When the removal of one surface atom as InF3(g) on fluorinated cubic bixbyite In₂O₃(111) (initial bridging F density 3.4 nm⁻²) at an adsorbed HF coverage of 3.4 nm⁻² (cell area 1.78 nm²) is calculated with rev-vdW-DF2//r²SCAN+rVV10 (remark: not checked against measurements; a rebuilt layer, which a real surface needn't reach; an upper bound), the E_rem, lowest value among the sites found, any ligands sourced from the surface is 3.93 eV. We ran LAK on r²SCAN geometries on In-site-doped InGaZnO₄ (R3m, Ta/(Ta + In) = 6.25 at.%, N_Ta = 7.7×10²⁰ cm⁻³) (periodically doped crystal, Ga and Zn segregated by layer, neutral dopants, cell held at the pristine r2SCAN size and shape, no spin-orbit interaction) (remark: not checked against measurements) and found that its electron–dopant coupling strength (RMS matrix element × cell volume, Δk = 0.60 Å⁻¹, 1.09 eV from the CB edge) is 25 eV Å³.